Computed values

GaAl₂Sb₃ (#156), +2.4% axial strain in the [0001] direction
functional: GW (G0W0@PBE)
calculated smallest direct gap: 0.791 eV

TiW₆ (#69)
functional: GFN1-xTB (tight binding)
volume: 16.7 Å³/atom